Computed values

formula & symmetry & system & theory & remark & result \\
\hline
CoSi2 & Fm-3m & free-standing 1.84 nm thick (111) film, 18 atomic layers, both faces Si-terminated and cut 0.77 Å above the next Co layer, with 8.2 H atoms/nm² adsorbed in an ordered layer on the top face & RPBE on rescaled r²SCAN geometries & this method missed its lab check on elements' work functions & work function (mean of the top and bottom faces) 4.60 eV \\
an adlayer of atomic Si on Si-terminated hexagonal MoSi2(10-11) & - & 1.07 nm² cell & rev-vdW-DF2 & - & work function (0.9 per nm²) 5.06 eV; mean Bader charge per adsorbate (0.9 per nm²) -0.01 e; work function (3.7 per nm²) 5.00 eV; mean Bader charge per adsorbate (3.7 per nm²) 0.03 e; work function (5.6 per nm²) 4.85 eV; mean Bader charge per adsorbate (5.6 per nm²) 0.02 e \\
pseudomorphic nickel on gold (111) & - & 1 atomic layer & r²SCAN+rVV10 & the program warned about an electronic state & work function 5.00 eV; shortest distance from the first layer to substrate Au 2.60 Å; Bader charge per atom of the first layer 0.18 e; magnitude of the top layer's Hirshfeld spin moment per atom 0.87 μB; top layer's d-band centre relative to the Fermi level -1.51 eV \\
AlRh & No. 221 & freestanding NW (wire axis ∥ [110], D = 1.83 nm), 84-atom Al42Rh42 repeat unit & PBEsol on rescaled r²SCAN geometries & this method missed its lab check on elements' work functions & work function 4.25 eV \\
an adlayer of atomic Rh on Rh(211) & - & 1.07 nm² cell & rev-vdW-DF2 & lies above a mixture of thinner and denser layers in rev-vdW-DF2 & work function (13.1 per nm²) 5.08 eV; mean Bader charge per adsorbate (13.1 per nm²) -0.03 e; work function (15.0 per nm²) 5.08 eV; mean Bader charge per adsorbate (15.0 per nm²) -0.03 e \\
an adlayer of Cp on Ni/Si-terminated NiSi(111) & - & 1.16 nm² cell & rev-vdW-DF2 & the surface itself rearranges & work function (3.5 per nm²) 3.84 eV; mean Bader charge per adsorbate (3.5 per nm²) -1.50 e; work function (4.3 per nm²) 3.98 eV; mean Bader charge per adsorbate (4.3 per nm²) -1.10 e \\
RuSi & Pm-3m & free-standing 0.78 nm diameter [110] nanowire, 16 atoms per repeat, as Ru8Si8 & PBEsol on rescaled r²SCAN geometries & this method missed its lab check on elements' work functions & work function 4.53 eV \\
adlayer of dmap on Ni(111) & - & 0.85 nm² cell, dmap: 1-dimethylamino-2-propoxide & rev-vdW-DF2 & - & work function (4.7 per nm²) 3.22 eV; mean Bader charge per adsorbate (4.7 per nm²) -0.55 e \\
Os & No. 194 & freestanding NW (wire axis ∥ [2-1-10], D = 1.53 nm), 36 atoms per unit cell & PBEsol on rescaled r²SCAN geometries & this method missed its lab check on elements' work functions & work function 5.15 eV \\
initially bare cubic TaN(100), after adsorbing 15.6 F per nm² & - & 0.77 nm² cell & rev-vdW-DF2//r²SCAN+rVV10 & a rebuilt layer, which a real surface needn't reach; r2SCAN+rVV10's magnetism here may be an artefact; the slab may be too thin; the starting surface has a lower form & work function 5.46 eV; change in work function from the unmodified surface 1.95 eV \\
CoAl & Pm-3m & free-standing 2.4 nm thick (110) film, 12 atomic layers & DFT-PBEsol & this method missed its lab check on elements' work functions & work function 4.95 eV \\
Al3Sc & Pm-3m & free-standing 1.18 nm thick (111) film, 5 atomic layers, with 3.5 Cl atoms/nm² adsorbed in an ordered layer on the top face & RPBE on rescaled r²SCAN geometries & this method missed its lab check on elements' work functions & work function (mean of the top and bottom faces) 4.30 eV \\